DFT results

We ran r2SCAN on Cd3SnTe4 (No. 74) (remark: doubtful) and found that its energy relative to the P4/mmm ordering is -8.841 meV/atom. When ScGaN2 (R-3m) is calculated with HSE06 (remark: doubtful: it includes the strain energy of another functional's geometry), the energy relative to the P4/mmm ordering is -58.51 meV/atom. We ran LDA on YScN2 (No. 166) (remark: doubtful: it includes the strain energy of another functional's geometry) and found that its energy relative to the P4/mmm ordering is -37.76 meV/atom.